{"formula": "Mg2HgZnTe2Se2", "sg": "Pmm2, #25", "xc": "r2SCAN+D3(BJ)", "remark": "doubtful: it includes the strain energy of another functional's geometry", "ΔE_mix vs. Pmm2 Mg2HgZnTe4 and Pmm2 Mg2HgZnSe4 [meV atom⁻¹]": 18.49}